According to SevenNet-0 (machine-learned potential), In3BN4 in P-43m has a longitudinal wave velocity of the polycrystalline aggregate of 5.924 km/s, a polycrystalline transverse sound velocity of 3.036 km/s and an elastic Debye temperature θD of 429.9 K.
At the MACE-MPA-0 (machine-learned potential) level, ordered Mg2Si0.5Ge0.5O4 in F-43m shows a longitudinal wave velocity of the polycrystalline aggregate of 8.761 km/s, a polycrystalline transverse sound velocity of 5.148 km/s and an elastic Debye temperature θD of 784.8 K.
According to LDA, ordered HgS0.75Te0.25 in R3m has a longitudinal wave velocity of the polycrystalline aggregate of 3.163 km/s, a polycrystalline transverse sound velocity of 1.295 km/s and an elastic Debye temperature θD of 145.1 K.
At the SevenNet-l3i5+D3(BJ) (machine-learned potential) level, Rb2SrOsO6 in Fm-3m shows a longitudinal wave velocity of the polycrystalline aggregate of 4.639 km/s, a polycrystalline transverse sound velocity of 2.533 km/s and an elastic Debye temperature θD of 330.2 K.
According to BEEF-vdW, HfCo2Ag in P4/mmm has a longitudinal wave velocity of the polycrystalline aggregate of 4.777 km/s, a polycrystalline transverse sound velocity of 2.637 km/s and an elastic Debye temperature θD of 358.1 K.
At the HSE06 level, Mg2BeHgTe4 in P-42m shows a longitudinal wave velocity of the polycrystalline aggregate of 3.603 km/s, a polycrystalline transverse sound velocity of 1.879 km/s and an elastic Debye temperature θD of 199.6 K.
At the PBEsol level, NbTa2W3 in P2/m shows a longitudinal wave velocity of the polycrystalline aggregate of 4.664 km/s, a polycrystalline transverse sound velocity of 2.199 km/s and an elastic Debye temperature θD of 289.6 K.
According to HSE06, Ti2Cr3Mo in R-3m has a longitudinal wave velocity of the polycrystalline aggregate of 6.789 km/s, a polycrystalline transverse sound velocity of 3.258 km/s and an elastic Debye temperature θD of 453.7 K.
At the PBEsol level, MnCo2Pb3 in Cmmm shows a longitudinal wave velocity of the polycrystalline aggregate of 3.640 km/s, a polycrystalline transverse sound velocity of 1.927 km/s and an elastic Debye temperature θD of 241.4 K.
At the PBEsol level, ordered In0.4Ga0.6P0.8As0.2 in Imm2 shows a longitudinal wave velocity of the polycrystalline aggregate of 5.233 km/s, a polycrystalline transverse sound velocity of 2.966 km/s and an elastic Debye temperature θD of 347.4 K.
At the PBEsol level, ordered SiSe1.5S0.5 in C2 shows a longitudinal wave velocity of the polycrystalline aggregate of 3.509 km/s, a polycrystalline transverse sound velocity of 2.102 km/s and an elastic Debye temperature θD of 238.3 K.
At the r2SCAN level, Mg2SnGeO6 in R3 shows a longitudinal wave velocity of the polycrystalline aggregate of 7.518 km/s, a polycrystalline transverse sound velocity of 4.245 km/s and an elastic Debye temperature θD of 642.8 K.
At the HSE06 level, TaRuCoZn in F-43m shows a longitudinal wave velocity of the polycrystalline aggregate of 5.745 km/s, a polycrystalline transverse sound velocity of 3.214 km/s and an elastic Debye temperature θD of 446.8 K.
According to PET-OMAD-S (machine-learned potential), Cu6In2N in Fm-3m has a longitudinal wave velocity of the polycrystalline aggregate of 4.282 km/s, a polycrystalline transverse sound velocity of 1.865 km/s and an elastic Debye temperature θD of 267.1 K.
According to PET-MAD-S 1.6 (machine-learned potential), BaSrMgMoO6 in F-43m has a longitudinal wave velocity of the polycrystalline aggregate of 6.529 km/s, a polycrystalline transverse sound velocity of 3.828 km/s and an elastic Debye temperature θD of 540.0 K.
According to HSE06, TaMo2N3 in R32 has a longitudinal wave velocity of the polycrystalline aggregate of 7.663 km/s, a polycrystalline transverse sound velocity of 4.312 km/s and an elastic Debye temperature θD of 659.9 K.